crystal & case & functional & remark & In 3d chemical shift in binding energy, referenced to the average of all In sites in the defect-free film [eV] \\
\hline
InGaZnO$_{4}$ quenched into the amorphous state at 270 K ps⁻¹ & In atom (neighbours O at 2.06, 2.09, 2.13, 2.15 and 2.25 Å; nearest metal Ga at 3.01 Å), defect-free, quenched sample 5 & r2SCAN ΔSCF & not checked against measurements; a learned potential made the glass & 0.07 \\